compound; case; method; remark; result
am-SiO2 with a surface OH concentration of 4.1 per nm²; "C atom (in C2H7O3Si; bonded to 3 H and O; one of 2 alike) of the adsorbed product of the step O-Si(OMe)3* + H2O → O-Si(OH)(OMe)2* + MeOH (earlier: Si(OMe)4 binds at O-H and loses OMe as MeOH), at a coverage of 0.69/nm²"; PBEsol ΔSCF on r²SCAN+rVV10 geometries; "not checked against measurements; one small patch, and a learned potential made the glass; the surface is metastable, as it has a lower form; the product may have lower forms"; core-level C 1s binding-energy shift (relative to C bonded to 3 H and O in gaseous Si(OMe)4) -0.11 eV
bare (-111) surface of monoclinic ZrO2; "C atom (in C9H21O3Ti; bonded to H, O and 2 C; one of 3 alike) of reacted Ti(OiPr)4 (split into C9H21O3Ti (on O and Zr) and C3H7O (on Zr)), at a coverage of 0.56/nm²"; r²SCAN ΔSCF on r²SCAN+rVV10 geometries; "not checked against measurements; other products may be lower"; "core-level C 1s binding-energy shift (relative to C bonded to H, O and 2 C in gaseous Ti(OiPr)4) -0.19 eV; initial-state part of the C 1s shift (relative to C bonded to H, O and 2 C in gaseous Ti(OiPr)4) 0.91 eV; final-state (screening) part of the C 1s shift (relative to C bonded to H, O and 2 C in gaseous Ti(OiPr)4) -1.10 eV"
am-Ta2O5 with a surface OH concentration of 4.7 per nm²; "C atom (in C4H10Al; bonded to 3 H and C; C-C 1.54 Å) of the adsorbed product of the step O-H* + AlEt3 → O-AlEt2* + C2H6, at a coverage of 0.79/nm²"; PBEsol ΔSCF on r²SCAN+rVV10 geometries; "not checked against measurements; one small patch, and a learned potential made the glass; the surface is metastable, as it has a lower form; the product may have lower forms"; C 1s binding energy shift relative to C bonded to 3 H and C in gas-phase AlEt3 -1.66 eV
bare Ru(0001) slab; "C atom (in C5H4; bonded to H and 2 C, and to Ru of the surface; C-C 1.47 to 1.48 Å, C-surface Ru 2.10 Å; one of 2 alike) of the adsorbed product of the step C5H5* → C5H4* + H* (earlier: Cp is adsorbed alone), at a coverage of 0.99/nm²"; RPBE ΔSCF on r²SCAN+rVV10 geometries; "not checked against measurements; the product may have lower forms"; core-level C 1s binding-energy shift (relative to C bonded to H and 2 C in gaseous CpH, C-C 1.35 to 1.46 Å, after adding the adsorbate-free surface's work function) -1.69 eV
pristine C54 TiSi2(001); "C atom (bonded to 2 H, O and C; one of 4 alike) of intact adsorbed Si(OEt)4, at a coverage of 0.64/nm²"; r²SCAN ΔSCF on r²SCAN+rVV10 geometries; "not checked against measurements; the thin slab distorts; the surface is metastable, as it has a lower form"; "core-level C 1s binding-energy shift (relative to C bonded to 2 H, O and C in gaseous Si(OEt)4, after adding the adsorbate-free surface's work function) -1.60 eV; initial-state part of the C 1s shift (relative to C bonded to 2 H, O and C in gaseous Si(OEt)4, after adding the adsorbate-free surface's work function) 0.38 eV; final-state (screening) part of the C 1s shift (relative to C bonded to 2 H, O and C in gaseous Si(OEt)4, after adding the adsorbate-free surface's work function) -1.98 eV"
4H-SiC slab with SiO2-covered polar surfaces; "C atom (bonded to 1 N at 1.62 Å and 4 Si at 1.84 to 1.88 Å; bonded to the added N; 1.7 Å into the 4H-SiC from the interface at the Si face (0001) of 4H-SiC) at a C dangling bond (backed by three Si, a C adatom over a second-layer C) with N in place of the C (charge +2; 0.1 Å into the 4H-SiC from the interface at the Si face (0001) of 4H-SiC) in a stack"; PBEsol ΔSCF on HSE06 geometries; "atoms' shifts narrowly missed their lab check; one small model of the interface; a final state kept from drawing electrons into an empty level"; "C 1s binding energy shift with respect to the same atom without the defect 3.50 eV; C 1s chemical shift due to initial-state effects, relative to the same atom in the defect-free system 3.57 eV; final-state (screening) contribution to the C 1s binding energy shift relative to the same atom in the defect-free structure -0.07 eV"
β-Si3N4(0001) slab terminated by 6.0 NH2 and 6.0 NH per square nanometer of surface; "C atom (in C9H24N3Zr; bonded to 3 H and N; one of 3 alike) of the adsorbed product of the step N-H* + Zr(NEtMe)4 → N-Zr(NEtMe)3* + HNEtMe, at a coverage of 0.67/nm²"; r²SCAN ΔSCF on r²SCAN+rVV10 geometries; "not checked against measurements; the product may have lower forms"; "C 1s chemical shift relative to C bonded to 3 H and N in gaseous tetrakis(ethylmethylamido)zirconium, averaged over 4 such atoms -1.59 eV; initial-state part of the C 1s shift (relative to C bonded to 3 H and N in gaseous Zr(NEtMe)4, a mean over 4 such atoms) -0.81 eV; final-state (screening) part of the C 1s shift (relative to C bonded to 3 H and N in gaseous Zr(NEtMe)4, a mean over 4 such atoms) -0.78 eV"
am-Al2O3 with a surface OH concentration of 7.2 per nm²; "C atom (in a molecule with no bond to the surface; bonded to O and Ru; one of 3 alike) of intact adsorbed tricarbonyl(2,3-dimethylbutadiene)ruthenium, at a coverage of 0.90/nm²"; PBEsol ΔSCF on r²SCAN+rVV10 geometries; "not checked against measurements; one small patch, and a learned potential made the glass; the surface is metastable, as it has a lower form"; core-level C 1s binding-energy shift (relative to C bonded to O and Ru in gaseous Ru(dmbd)(CO)3) -0.24 eV
hydroxyl-covered monoclinic HfO2(001) with a bridging OH density of 7.6 × 10¹⁴ cm⁻²; "C atom (in CH3AlCl; bonded to 3 H and Al) of the adsorbed product of the step O-H* + AlMe2Cl → O-AlMeCl* + CH4, at a coverage of 0.95/nm²"; PBEsol ΔSCF on r²SCAN+rVV10 geometries; "not checked against measurements; the product may have lower forms"; C 1s core-level shift (CLS) referenced to C coordinated by 3 H and Al in the free AlMe2Cl molecule -1.83 eV
clean TiN(100) surface; "C atom (in C2H6N; bonded to 3 H and N; C-N 1.45 Å) of the adsorbed product of the step Hf(NMe2)3* → Hf(NMe2)2* + NMe2* (earlier: Hf(NMe2)4 dissociates at its bond to NMe2), at a coverage of 0.86/nm²"; r²SCAN ΔSCF on r²SCAN+rVV10 geometries; "not checked against measurements; the program warned about the relaxation's electronic state; the product may have lower forms; the hole is probably overscreened in this small cell"; "core-level C 1s binding-energy shift (relative to C bonded to 3 H and N in gaseous Hf(NMe2)4, a mean over 8 such atoms, after adding the adsorbate-free surface's work function) -2.88 eV; final-state (screening) part of the C 1s shift (relative to C bonded to 3 H and N in gaseous Hf(NMe2)4, a mean over 8 such atoms, after adding the adsorbate-free surface's work function) -2.08 eV"
4H-carborundum; Mg–Si defect pair (Mg_Si–Si_C), 4H polytype, charge 0, on the Si site with 4 C at 1.88 to 1.89 Å and the C site with 4 Si at 1.89 Å, atom: C with 3 Si at 1.82 to 1.88 Å and 1 Mg at 2.02 Å, 2.0 Å from the defect; r²SCAN ΔSCF; such values missed their lab check; "carbon 1s core-electron binding energy minus its value at the same site in the defect-free lattice -0.98 eV; ΔEB(C 1s) relative to the perfect-crystal C site average -1.01 eV; initial-state term of ΔEB(C 1s) (defective minus perfect crystal, same site) -0.56 eV; screening contribution to the C 1s binding-energy shift with respect to the corresponding site in the pristine crystal -0.42 eV"
bare (100)-oriented germanium surface with asymmetric dimers in a primitive (2×2) pattern; "C atom (bonded to 3 H and Al; one of 2 alike) of intact adsorbed AlMe2Cl, at a coverage of 0.78/nm²"; PBEsol ΔSCF on r²SCAN+rVV10 geometries; "not checked against measurements; at best metastable, as a reacted form is lower"; C 1s core-level shift (CLS) referenced to C coordinated by 3 H and Al in the free AlMe2Cl molecule -1.86 eV
bare Mo(110) slab; C atom (bonded to H and 2 C, and to 2 Mo of the surface) of intact adsorbed 2,2,6,6-tetramethyl-3,5-heptanedione (enol), at a coverage of 0.65/nm²; r²SCAN ΔSCF on r²SCAN+rVV10 geometries; not checked against measurements; "core-level C 1s binding-energy shift (relative to C bonded to H and 2 C in gaseous Hthd, after adding the adsorbate-free surface's work function) -0.83 eV; initial-state part of the C 1s shift (relative to C bonded to H and 2 C in gaseous Hthd, after adding the adsorbate-free surface's work function) 1.89 eV; final-state (screening) part of the C 1s shift (relative to C bonded to H and 2 C in gaseous Hthd, after adding the adsorbate-free surface's work function) -2.72 eV"
bare W(110) slab; "C atom (in C5H4; bonded to H and 2 C, and to 2 W of the surface; one of 2 alike) of the adsorbed product of the step C5H5* → C5H4* + H* (earlier: Cp is adsorbed alone), at a coverage of 0.88/nm²"; PBEsol ΔSCF on r²SCAN+rVV10 geometries; "not checked against measurements; the product may have lower forms"; core-level C 1s binding-energy shift (relative to C bonded to H and 2 C in gaseous CpH, C-C 1.35 to 1.46 Å, after adding the adsorbate-free surface's work function) -0.57 eV
bare Ta(110) slab; "C atom (bonded to H and 2 C, and to 3 Ta of the surface; one of 2 alike) of intact adsorbed HfCp(NMe2)3, at a coverage of 0.81/nm²"; RPBE ΔSCF on r²SCAN+rVV10 geometries; "not checked against measurements; partly dissociated, with a bond stretched by over 18%"; core-level C 1s binding-energy shift (relative to C bonded to H, 2 C and Hf in gaseous HfCp(NMe2)3, after adding the adsorbate-free surface's work function) -0.42 eV
clean Cu2O(111) surface; "C atom (in C5HF6O2; bonded to 3 F and C; one of 2 alike) of reacted hexafluoroacetylacetone (enol) (split into C5HF6O2 (on Cu) and H (on O)), at a coverage of 0.81/nm²"; HSE06 ΔSCF on r²SCAN+rVV10 geometries; "not checked against measurements; another termination may be more stable; the surface is metastable, as it has a lower form; includes a rearrangement of the slab; other products may be lower; less sure, as electrons probably drifted into a level that the hole pulls down"; core-level C 1s binding-energy shift relative to C bonded to 3 F and C in gaseous Hhfac, a mean over 2 such atoms -1.44 eV
clean GaN(10-10) surface; "C atom (in C2H7Si; bonded to 3 H and Si; one of 2 alike) of reacted SiHMe3 (split into C2H7Si (on N) and CH3 (on Ga)), at a coverage of 1.01/nm²"; HSE06 ΔSCF on r²SCAN+rVV10 geometries; "not checked against measurements; other products may be lower"; core-level C 1s binding-energy shift (relative to C bonded to 3 H and Si in gaseous SiHMe3) -0.65 eV
hydroxylated wurtzite ZnO(10-10) bearing terminal OH, bridging OH and H2O at 3.0, 3.0 and 3.0 per nm² respectively; "C atom (in CHO2; bonded to H and 2 O) of reacted HCOOH (split into CHO2 (on Zn) and H (on O)), at a coverage of 0.75/nm²"; PBEsol ΔSCF on r²SCAN+rVV10 geometries; "not checked against measurements; other products may be lower; less sure, as electrons probably drifted into a level that the hole pulls down"; C 1s core-level shift relative to C bonded to H and 2 O in gas-phase HCOOH -2.68 eV
Si(100)-(2×1), with one OH and one H on each dimer, and every OH on the same side of the row; "C atom (in C8H25N4Zr; bonded to 3 H and N; one of 8 alike) of reacted Zr(NMe2)4 (turned into C8H25N4Zr (with H from the slab, on O)), coverage 0.85 per nm²"; PBEsol ΔSCF on r²SCAN+rVV10 geometries; "not checked against measurements; the surface is metastable, as it has a lower form; other products may be lower"; C 1s BE shift relative to the average over 8 C atoms with 3 H and one N neighbor in free Zr(NMe2)4 molecules -0.79 eV
bare Ti(0001) slab; "C atom (in C5HF4O2; bonded to 2 C and O) of reacted hexafluoroacetylacetone (enol) (split into C5HF4O2 (on Ti), 2 × F (on Ti) and H (on Ti)), at a coverage of 0.84/nm²"; r²SCAN ΔSCF on r²SCAN+rVV10 geometries; "not checked against measurements; other products may be lower"; "core-level C 1s binding-energy shift (relative to C bonded to O and 2 C in gaseous Hhfac, 1.31, 1.36 and 1.52 Å from its heavy neighbours, after adding the adsorbate-free surface's work function) -3.22 eV; initial-state part of the C 1s shift (relative to C bonded to O and 2 C in gaseous Hhfac, 1.31, 1.36 and 1.52 Å from its heavy neighbours, after adding the adsorbate-free surface's work function) -0.85 eV; final-state (screening) part of the C 1s shift (relative to C bonded to O and 2 C in gaseous Hhfac, 1.31, 1.36 and 1.52 Å from its heavy neighbours, after adding the adsorbate-free surface's work function) -2.37 eV"
bare Al(111); "C atom (bonded to 3 H and N; one of 4 alike) of intact adsorbed SiMe2(NMe2)2, coverage 0.91 per nm²"; r²SCAN ΔSCF on r²SCAN+rVV10 geometries; "not checked against measurements; the hole is probably overscreened in this small cell"; "work-function-corrected C 1s BE shift (adsorbate-free surface Φ added) relative to C bonded to 3 H and N in gas-phase Me2Si(NMe2)2 -0.54 eV; final-state (screening) part of the C 1s shift (relative to C bonded to 3 H and N in gaseous SiMe2(NMe2)2, after adding the adsorbate-free surface's work function) -2.11 eV"
Ir(111)-(2×2) with 0.25 ML of O in fcc sites; C atom (bonded to 3 H and C) of intact adsorbed (1,5-cyclooctadiene)(ethylcyclopentadienyl)iridium, at a coverage of 0.98/nm²; r²SCAN ΔSCF on r²SCAN+rVV10 geometries; "not checked against measurements; the hole is probably overscreened in this small cell"; "core-level C 1s binding-energy shift (relative to C bonded to 3 H and C in gaseous Ir(EtCp)(cod), after adding the adsorbate-free surface's work function) 0.29 eV; final-state (screening) part of the C 1s shift (relative to C bonded to 3 H and C in gaseous Ir(EtCp)(cod), after adding the adsorbate-free surface's work function) -1.34 eV"
(10-10)-oriented AlN whose outermost Al atoms each carry one OH and whose outermost N atoms each carry one H; "C atom (in C2H6In; bonded to 3 H and In; one of 2 alike) of the adsorbed product of the step O-H* + InMe3 → O-InMe2* + CH4, at a coverage of 1.08/nm²"; PBEsol ΔSCF on r²SCAN+rVV10 geometries; "not checked against measurements; the surface is metastable, as it has a lower form; the product may have lower forms"; C 1s core-level shift relative to C bonded to 3 H and In in gas-phase InMe3 -0.87 eV
bare Cu(111) slab; "C atom (bonded to 3 H and N; one of 4 alike) of intact adsorbed SiH2(NMe2)2, at a coverage of 1.14/nm²"; RPBE ΔSCF on r²SCAN+rVV10 geometries; "not checked against measurements; the hole is probably overscreened in this small cell"; core-level C 1s binding-energy shift (relative to C bonded to 3 H and N in gaseous SiH2(NMe2)2, after adding the adsorbate-free surface's work function) -0.60 eV
clean (010) surface of β-Ga2O3; "C atom (in C2H6Al; bonded to 3 H and Al) of reacted AlMe3 (split into C2H6Al (on Ga and O) and CH3 (on Ga)), at a coverage of 0.73/nm²"; PBEsol ΔSCF on r²SCAN+rVV10 geometries; "not checked against measurements; the surface is metastable, as it has a lower form; other products may be lower"; chemical shift of the carbon 1s binding energy relative to carbon bound to 3 H and Al in vapour-phase trimethylaluminium 0.02 eV
clean (101) face of TiO2 in the anatase structure; C atom (bonded to 3 F and C) of intact adsorbed CF3COOH, at a coverage of 0.86/nm²; HSE06 ΔSCF on r²SCAN+rVV10 geometries; not checked against measurements; C 1s CLS vs. the C site with 3 F and one C as bonded neighbors in gas-phase CF3COOH -1.01 eV
bare a-InGaZnO4; "C atom (bonded to 3 H and N; one of 8 alike) of intact adsorbed Hf(NMe2)4, at a coverage of 0.86/nm²"; PBEsol ΔSCF on r²SCAN+rVV10 geometries; "not checked against measurements; one small patch, and a learned potential made the glass; partly dissociated, with a bond stretched by over 18%"; core-level C 1s binding-energy shift relative to C bonded to 3 H and N in gaseous Hf(NMe2)4, a mean over 8 such atoms 0.55 eV